Q: What does LAK on r2SCAN geometries give for an In atom (bonded to 6 O at 2.08 to 2.36 Å) in underdense amorphous InGaZnO₄ of density 5.53 g/cm³ (non-defective cell, melt-quench realization 8) (remark: such values missed their lab check, which had only other elements; a learned potential made the glass)?
A: The C_Q (e²qQ/h) of ¹¹⁵In is -152 MHz.

Task: estimate the r²SCAN result for an In atom (bonded to 6 O at 2.07 to 2.41 Å) in amorphous In-Ga-Zn oxide (In:Ga:Zn = 1:3:2) (defect-free, quenched sample 2) (remark: such values missed their lab check, which had only other elements; a learned potential made the glass).
Answer: C_Q (e²qQ/h) of ¹¹⁵In -238 MHz and quadrupole asymmetry parameter η 0.67

Q: What does r²SCAN give for an In atom (bonded to 4 O and 1 H; to 6 O without the defect; 1.82 Å from the defect) at an O vacancy holding one H (charge -1; as H on metal; the missing O was bonded to 3 In and 1 Zn; nearest metals Ga at 1.6 Å, In at 1.7 Å, In at 2.4 Å, Zn at 3.0 Å and In at 3.6 Å) in amorphous 2:1:1 indium-gallium-zinc oxide (remark: such values missed their lab check, which had only other elements; a learned potential made the glass; metals trap two of the electrons, and in HSE06 such forms are almost never as stable as charge +1)?
A: The C_Q (e²qQ/h) of ¹¹⁵In is -140 MHz and the quadrupole asymmetry parameter η is 0.65.

Task: estimate the r2SCAN with semicore states result for an In atom (bonded to 5 O at 2.10 to 2.25 Å) in amorphous 5:1:6 indium-gallium-zinc oxide (non-defective cell, melt-quench realization 2) (remark: such values missed their lab check, which had only other elements; a learned potential made the glass; the sign means little, as η is near 1).
Answer: C_Q (e²qQ/h) of ¹¹⁵In -243 MHz

Q: What does HSE06 on r2SCAN geometries give for an In atom (bonded to 6 O; 3.92 Å from the defect) at interstitial H (charge +1; as a hydroxyl; nearest metals Zn at 2.4 Å, In at 2.7 Å, In at 2.7 Å, Zn at 2.8 Å and In at 2.9 Å) in a-InZnO (In:Zn = 2:1) (remark: such values missed their lab check, which had only other elements; a learned potential made the glass; includes a lasting rearrangement of the glass)?
A: The C_Q (e²qQ/h) of ¹¹⁵In is -137 MHz.

Task: estimate the r²SCAN result for an In atom (bonded to 6 O; 3.78 Å from the defect) at an O vacancy holding two H (charge 0; as two H on metals; the missing O was bonded to 4 In; nearest metals In at 2.1 Å, In at 2.4 Å, In at 2.7 Å, In at 2.8 Å and In at 3.5 Å) in amorphous In₂O₃ (a-In₂O₃) (remark: such values missed their lab check, which had only other elements; a learned potential made the glass; includes a lasting rearrangement of the glass).
Answer: C_Q (e²qQ/h) of ¹¹⁵In 163 MHz and quadrupole asymmetry parameter η 0.47

Q: What does r²SCAN give for an In atom (bonded to 5 O; 3.86 Å from the defect) at an O vacancy (charge +2; the missing O was bonded to 1 In, 1 Ga and 2 Zn; nearest metals Zn at 2.3 Å, Zn at 2.3 Å, Ga at 2.9 Å, Ga at 3.2 Å and In at 3.7 Å) in amorphous In-Ga-Zn oxide (In:Ga:Zn = 4:2:3) (remark: such values missed their lab check, which had only other elements; a learned potential made the glass; includes a lasting rearrangement of the glass)?
A: The C_Q (e²qQ/h) of ¹¹⁵In is 249 MHz and the quadrupole asymmetry parameter η is 0.39.

Q: What does r²SCAN give for an In atom (neighbours O at 2.12, 2.13, 2.14, 2.17, 2.28 and 2.32 Å; nearest metal In at 3.05 Å; 2.68 Å from the defect) at interstitial H (charge +1; as a hydroxyl; nearest metals In at 2.6 Å, Zn at 2.7 Å, In at 2.7 Å, Ga at 2.7 Å and In at 2.8 Å) in amorphous 3:1:1 indium-gallium-zinc oxide (remark: such values missed their lab check, which had only other elements; a learned potential made the glass)?
A: The C_Q (e²qQ/h) of ¹¹⁵In is 243 MHz and the quadrupole asymmetry parameter η is 0.38.

Q: What does r²SCAN give for an In atom (with a share of the trapped electrons; neighbours O at 2.12, 2.15, 2.23 and 2.42 Å; nearest metal In at 2.95 Å; 1.82 Å from the defect) at an O vacancy holding one H (charge -1; as H on metal; the missing O was bonded to 2 In, 1 Ga and 1 Zn; nearest metals In at 1.5 Å, In at 1.8 Å, In at 2.6 Å, In at 2.8 Å and Ga at 3.4 Å) in amorphous 2:3:1 indium-gallium-zinc oxide (remark: such values missed their lab check, which had only other elements; a learned potential made the glass; metals trap two of the electrons, and in HSE06 such forms are almost never as stable as charge +1)?
A: The C_Q (e²qQ/h) of ¹¹⁵In is 237 MHz and the quadrupole asymmetry parameter η is 0.60.

Q: What does HSE06 on r2SCAN geometries give for an In atom (bonded to 6 O; 2.93 Å from the defect) at interstitial H (charge -1; as a hydroxyl; nearest metals Zn at 2.4 Å, In at 2.5 Å, In at 2.6 Å, In at 2.9 Å and In at 3.1 Å) in amorphous 5:1:3 indium-gallium-zinc oxide (remark: such values missed their lab check, which had only other elements; a learned potential made the glass; it may ionize in a larger cell; metals trap two of the electrons, and in HSE06 such forms are almost never as stable as charge +1; includes a lasting rearrangement of the glass)?
A: The C_Q (e²qQ/h) of ¹¹⁵In is 123 MHz.

Task: estimate the HSE06 on r2SCAN geometries result for an In atom (bonded to 5 O; 3.63 Å from the defect) at an O vacancy holding one H (charge -1; as H on metal; the missing O was bonded to 3 In and 1 Ga; nearest metals In at 1.6 Å, In at 1.7 Å, In at 2.5 Å, In at 3.3 Å and In at 3.4 Å) in amorphous 4:1:1 indium-gallium-zinc oxide (remark: such values missed their lab check, which had only other elements; a learned potential made the glass; it may ionize in a larger cell; metals trap two of the electrons, and in HSE06 such forms are almost never as stable as charge +1).
Answer: C_Q (e²qQ/h) of ¹¹⁵In -191 MHz

Q: What does HSE06 on r2SCAN geometries give for an In atom (bonded to 5 O; 2.75 Å from the defect) at an O vacancy holding two H (charge 0; as two H on metals; the missing O was bonded to 1 In and 2 Ga; nearest metals Ga at 1.9 Å, In at 2.4 Å, In at 3.1 Å, Ga at 3.3 Å and Ga at 3.4 Å) in a-InGaO (In:Ga = 1:2) (remark: such values missed their lab check, which had only other elements; a learned potential made the glass; includes a lasting rearrangement of the glass)?
A: The C_Q (e²qQ/h) of ¹¹⁵In is 109 MHz.

Task: estimate the HSE06 on r2SCAN geometries result for an In atom (bonded to 5 O at 2.04 to 2.19 Å) in amorphous 2:2:1 indium-gallium-zinc oxide (non-defective cell, melt-quench realization 6) (remark: such values missed their lab check, which had only other elements; a learned potential made the glass; the sign means little, as η is near 1).
Answer: C_Q (e²qQ/h) of ¹¹⁵In -239 MHz

Q: What does LAK on r2SCAN geometries give for an In atom (bonded to 6 O; to 5 O without the defect; 3.14 Å from the defect) at interstitial H (charge -1; as a hydroxyl; nearest metals In at 2.4 Å, In at 2.5 Å, In at 2.5 Å, In at 2.6 Å and In at 3.1 Å) in amorphous 10:1:1 indium-gallium-zinc oxide (remark: such values missed their lab check, which had only other elements; a learned potential made the glass; it may ionize in a larger cell; metals trap two of the electrons, and in HSE06 such forms are almost never as stable as charge +1; includes a lasting rearrangement of the glass; the sign means little, as η is near 1)?
A: The C_Q (e²qQ/h) of ¹¹⁵In is -222 MHz.

Q: What does LAK on r2SCAN geometries give for an In atom (bonded to 6 O; to 5 O without the defect; 2.79 Å from the defect) at interstitial H (charge +1; as a hydroxyl; nearest metals Ga at 2.3 Å, In at 2.6 Å, In at 2.8 Å, In at 3.0 Å and In at 3.0 Å) in a-InGaO (In:Ga = 3:1) (remark: such values missed their lab check, which had only other elements; a learned potential made the glass)?
A: The C_Q (e²qQ/h) of ¹¹⁵In is -162 MHz.

Q: What does HSE06 on r2SCAN geometries give for an In atom (bonded to 5 O; 3.14 Å from the defect) at an O vacancy (charge +2; the missing O was bonded to 1 In and 2 Zn; nearest metals Zn at 2.2 Å, Zn at 2.3 Å, In at 2.4 Å, Zn at 3.1 Å and In at 3.1 Å) in amorphous 2:1:3 indium-gallium-zinc oxide (remark: such values missed their lab check, which had only other elements; a learned potential made the glass)?
A: The C_Q (e²qQ/h) of ¹¹⁵In is -288 MHz.